Computed values

monoclinic In₅P₃S₃ in No. 8 / HSE06 / calculated minimum direct band gap 1.76 eV